Simulation summary

Pt4S3Se5 [P3m1], Fe substituting for Pt (site 4 of 4), 1 in 12 by rev-vdW-DF2 → density of states within about 0.4 eV of the Fermi energy 0.278 states/eV per atom, spin polarisation near the Fermi level -18.64 %, net magnetic moment of the simulation cell (spin only) 0.827 μ_B, maximum site-projected spin moment 0.764 μ_B
L12 ZnPt3 [Pm-3m], (111) surface, 9.1 Å film by LDA → calculated VBM–CBM gap 0.0 eV
MgCdZn2O4(010) slab [Amm2], slab thickness = 11.8 Å by GGA-PBEsol → surface energy 2.4 J m-2
orthorhombic nickel monogermanide by GGA-PBE → density of states within about 0.2 eV of the Fermi energy 0.289 states/eV per atom
4H-germanium(0001) slab, slab thickness 6.7 Å, H-passivated by PET-OMat-S (machine-learned potential) → E_surf with the bulk solid and H2 molecules as reference states 0.210 J m-2
aluminium [Fm-3m] by LDA → a-axis lattice constant 3.983 Å, crystal density 2.836 g cm⁻³, average distance from each atom to its closest neighbor 2.817 Å, closest atom–atom distance 2.817 Å; vs experiment: a = 4.05 Å, density = 2.7 g/cm³ (cast)
MgZnSe2 [P3m1], In substituting for Zn, 1 in 9 by r²SCAN → a-axis lattice constant 4.146 Å, cell parameter along the c axis 6.743 Å, doped-site bond distance d_avg, averaged over the 4 nearest neighbours 2.752 Å, ΔV_atom/V_atom 2.355 %
PAsO4, F substituting for O (site 1 of 3) in a sheet, 1 in 16 by revPBE+D3(BJ) → net magnetic moment of the simulation cell (spin only) 1 μ_B, maximum site-projected spin moment 0.167 μ_B
Mo4SSe7 [Cm], atomically thin sheet, number of layers: 2 by GGA-PBEsol (remark: doubtful) → ionisation energy 5.0 eV
rock-salt RbH [Fm-3m] by GGA-PBEsol → a-axis lattice constant 5.926 Å, crystal density 2.761 g cm⁻³, average distance from each atom to its closest neighbor 2.963 Å, closest atom–atom distance 2.963 Å; vs experiment: a = 6.04 Å (NaCl type (B1)), density = 2.6 g/cm³ (cubic, 298 K)
C15 MgZn2, substitutional Ga impurity at the Zn site (Ga_Zn), sublattice concentration 1/16 by PET-OMat-S (machine-learned potential) → substitutional energy 0.2 eV
FeCo2 [P-3m1] by GGA-PBE → a-axis lattice constant 2.515 Å, cell parameter along the c axis 6.195 Å, crystal density 8.500 g cm⁻³, average distance from each atom to its closest neighbor 2.488 Å, closest atom–atom distance 2.474 Å
disodium acetylide(110) slab [I4_1/acd], slab thickness = 11.8 Å by PBE0@PBE → ionisation energy 6.3 eV
Hf2Au [I4/mmm], (001) surface, 17.3 Å film by GGA-PBEsol → density of states within about 0.2 eV of the Fermi energy 1.075 states/eV per atom
Ga3Al3PSb5 [P3m1], substitutional Zn impurity at the Al site (Zn_Al) (site 2 of 3), sublattice concentration 1/9 by optB88-vdW → calculated energy separation between the highest filled and lowest empty states 0.000 eV
aluminum trichloride [C2/m], atomically thin sheet, 1 ML by r2SCAN+D4 → EA 2.0 eV
LiNa2CuSe2 [P-6m2], substitutional Cl impurity at the Se site (Cl_Se) (next to 3 Li), x_Cl = 5.56% by GGA-PBEsol → a-axis lattice constant 4.162 Å, cell parameter along the c axis 7.986 Å, doped-site bond distance d_avg, averaged over the 3 nearest neighbours 2.359 Å, ΔV_atom/V_atom 1.649 %
ilmenite-type manganese metastannate [R-3], neutral O vacancy defect (v_O), periodic cell with 40 atoms by r²SCAN → net magnetic moment of the simulation cell (spin only) 0.000 μ_B, maximum site-projected spin moment 4.168 μ_B
Ag2AlGaSe4 [I-4] by GGA-PBE → calculated width of the largest electronic gap close to EF 0.649 eV, calculated energy separation between the highest filled and lowest empty states 0.649 eV
InGaAsSb [P3m1] by PET-OMat-S (machine-learned potential) → mean atomic volume 30 Å³/atom
WMoSSe3 [Pmn21], sheet, 3 layers by LDA → direction-averaged hole mass mh (harmonic mean) 1.016 m₀
CuAlF4 [Cmmm] by HSE03 → calculated VBM–CBM gap 2.8 eV
Nb4C3(11-20) slab [R3m], slab thickness = 6.2 Å by GGA-PBE → vacuum work function 3.7 eV
Ge2SnSiO8 [P1] by GGA-PBEsol → a-axis lattice constant 5.173 Å, unit-cell edge length b 5.216 Å, cell parameter along the c axis 8.751 Å
ZrNb3C2N2 [P3m1] by PET-OMat-S (machine-learned potential) → E_form -0.9 eV/atom
β-NaS [P63/mmc], (11-20) surface, 6.7 Å film by GGA-PBE (remark: doubtful: it includes the strain energy of another functional's geometry) → surface energy 0.4 J m-2
aluminium niobate [Pnc2] by PBE+rVV10L+U → calculated width of the largest electronic gap close to EF 3.156 eV, calculated energy separation between the highest filled and lowest empty states 3.156 eV
Sc3InAl2N6 [P4mm], neutral N interstitial (N_i), supercell size: 48 atoms, reference: pure elements by PET-OMat-S (machine-learned potential) → formation enthalpy 5.7 eV
BCT-zinc(II) oxide by GGA-PBEsol → a-axis lattice constant 5.518 Å, cell parameter along the c axis 3.243 Å
Mg6GaSb [Pmm2], neutral antisite Mg on the Sb sublattice (Mg_Sb), supercell size: 32 atoms, reference: pure elements by GGA-PBEsol (remark: doubtful) → formation enthalpy 0.6 eV
Ru2Co3Si5 [P4/mmm], neutral Si vacancy defect (v_Si) (site 1 of 3), periodic cell with 40 atoms by r²SCAN → density of states within about 0.4 eV of the Fermi energy 0.250 states/eV per atom, spin polarisation near the Fermi level 20.17 %, net magnetic moment of the simulation cell (spin only) 9.69 μ_B, maximum site-projected spin moment 0.970 μ_B
GeSi3C3Sn [Pm] by PET-OMAD-S (machine-learned potential) → mean atomic volume 14 Å³/atom